First-principles data

I on As's site in zinc-blende AlAs [F-43m] was studied in DD-RSH-CAM, where its nearest-neighbour I–Al distance, charge state +2 equals 2.81 Å, its off-center displacement of I (charge state +2) equals 0.02 Å, its nearest-neighbour I–Al distance, charge state +1 equals 2.77 Å, its off-center displacement of I (charge state +1) equals 0.14 Å, its nearest-neighbour I–Al distance, charge state 0 equals 2.77 Å and its off-center displacement of I (charge state 0) equals 0.13 Å.